First-principles data

## an As dangling bond (backed by one Al, one Ga and one In) near the interface of Al2O3 on As-terminated In0.5Ga0.5As(001), 1.1 Å into the In0.5Ga0.5As from interface 1, the upper As-terminated (001) face of In0.5Ga0.5As against Al2O3, total charge 0, reaction: among the atoms of As-H + HF, a step that breaks As-H, Al-O and F-H and forms As-As, O-Al, O-Al, Al-O, Al-O and H-H
r2SCAN+rVV10 + transition-state theory with a kT/h prefactor results
remark: one path at one site in one model; a more direct path may be much lower; an end point may not be fully relaxed; may include a change elsewhere in the stack; not checked against measurements
log10 of the backward rate constant in s⁻¹, including ZPE correction, at 125 °C: -5.8
log10 of the backward rate constant in s⁻¹, including ZPE correction, at 400 °C: 2.1